First-principles data

When Au_Si in 3C-SiC (3C polytype, charge 0, spin 3/2, about Td symmetry, nucleus: C with 3 Si at 1.85 Å and 1 Au at 2.12 Å, 2.12 Å from the atom with the most spin, mean of 4 alike) is calculated with DD-PBE0 on HSE06 geometries, the isotropic ¹³C hyperfine coupling a is 10.1 MHz, the axial ¹³C hyperfine coupling b (A∥ = a + 2b) is 10.3 MHz and the net spin on the atom (in its Voronoi cell) is 0.380 electrons.